First-principles data

aqueous-phase [Cu(C₁₀H₈N₂)(H₂O)₂]+, distorted tetrahedral, singlet, ligand bound by 2 ring N; ligand, in any protonation state: 2,2′-bipyridine by ωB97M-V/SMD//B3LYP-D4 with no outer waters → Wiberg bond index (WBI) for Cu–N(ligand ring) 0.15, smallest Cu–O(water) Wiberg bond index (WBI) 0.10, max Wiberg BO for Cu–aqua bonds 0.11